Calculated properties

Crystal  Symmetry  Case  Functional  Remark  E_surf [J/m2]
Ti2FeCo5  P4/mmm  (100) slab  r²SCAN  -  2.27
lutetium pyrogermanate (Lu2Ge2O7)  C2/m  (110) slab  r²SCAN  -  1.06
ordered Ba0.5Sr1.5Hf0.5Ti0.5O4  Amm2  (001) slab  r²SCAN  -  0.73
tantalum oxytribromide (TaOBr3)  C2/m  (10-2) slab  r²SCAN+rVV10  -  0.14
Cs3Ge13Si4  Fd-3m  (100) surface  r²SCAN  -  0.37
Ta5GaSi3  Pnma  (121) slab  r²SCAN  -  1.99
Sr4La5In5Ta2O24  P-1  (011) surface  r²SCAN  -  1.12
Ba7I2F12  P-6  (10-10) slab  r²SCAN  -  0.38
RbK2VO4  Pnma  (101) surface  r²SCAN  -  0.41
Co5Ga  C2/m  (310) slab  r²SCAN  -  1.96
Cs5RbPtTe2  Amm2  (010) slab  r²SCAN+rVV10  -  0.34
barium platinate (BaPtO3)  P63/mmc  (10-10) slab  r²SCAN  perhaps lowered by a distortion  0.96
Re3Ni2Ir  Pmma  (001) slab, spin polarisation off  r²SCAN  -  2.80
AgHg2BS4  I-42m  (101) slab  r²SCAN  -  0.30
Ag5Cu2I8  P-42m  (102) slab  r²SCAN  -  0.14
Lu2NiSn6  Cmmm  (010) surface, no spin  r²SCAN  -  0.87
AcMg3Sb3  R-3  (11-26) slab  r²SCAN+rVV10  -  0.74
ThHfO4  C2/c  (110) slab  r²SCAN  -  1.33
CuAl2PN4  I-4  (103) slab  r²SCAN+rVV10  -  2.61
phenacite-type lithium tungstate  -  (21-31) slab  r²SCAN  -  0.43
SrY2Ge4O12  P4/nbm  (211) slab  r²SCAN  perhaps lowered by a distortion  1.26
Pt3CuAg2  P-3m1  (01-11) slab  r²SCAN+rVV10  -  1.89
HgAlSiO4(OH)  Pnma  (210) surface  r²SCAN  -  0.79
LaPd3Si  P4/nmm  (100) slab  r²SCAN  -  1.35
LaThB4C2  R-3m  (0001) slab  GGA-PBEsol  -  1.48
Nb2Sb3S4  P21/m  (001) slab  r²SCAN+D4  -  0.30
FeRh2Zn  Fm-3m  (111) surface  r²SCAN  -  2.48
ordered Mg0.5Zn0.5SiP2  I-4  (100) slab  r²SCAN  -  1.07
Hf5Ge3B  P63/mcm  (21-30) slab  r²SCAN  -  1.93
LiTa3O8  P21/c  (21-2) surface  r²SCAN  -  1.15
MgZnBeTe3  Cc  (100) slab  r²SCAN+rVV10  -  0.40
LuAP perovskite  -  (001) slab  r²SCAN  -  1.88